Computed values

tetragonal Li2InAlTe4 (I-4) by r2SCAN+rVV10 => lattice thermal conductivity in its best direction at 300 K by the Boltzmann equation in r2SCAN 5.33 W/(m K)
tetragonal AgCuZnSnTe4 (I-4), temperature: 300 by DFT (r2SCAN) => lattice thermal conductivity in its best direction at 300 K by the Boltzmann equation in r2SCAN 3.60 W/(m K), mean lattice thermal conductivity with one isotope of each element at 300 K by the Boltzmann equation in r2SCAN 3.55 W/(m K), share of the heat-carrying phonons' scattering that is by four-phonon collisions at 300 K by the Boltzmann equation in r2SCAN 19.1 %, free path beyond which half of the heat is carried at 300 K by the Boltzmann equation in r2SCAN 133.6 nm, lattice thermal conductivity along a at 300 K by the Boltzmann equation in r2SCAN 3.60 W/(m K), lattice thermal conductivity along b at 300 K by the Boltzmann equation in r2SCAN 3.60 W/(m K)